Computed values

Within r²SCAN, Hf2TiO6 (I4/mmm) (remark: doubtful: it includes the strain energy of another functional's geometry) is found to have an E$_{f}$ of -3.6 eV/atom. Within PBEsol, Pb$_{4}$TiRuTa$_{2}$O$_{12}$ (I4/mmm, no. 139) is found to have an E$_{f}$ of -2.0 eV/atom. Within r²SCAN, LuYAl₂O₆ (#44) is found to have an E$_{f}$ of -3.6 eV/atom. TiSiO$_{4}$ (R3m, no. 160) was studied in r²SCAN, where its E$_{f}$ equals -3.1 eV/atom.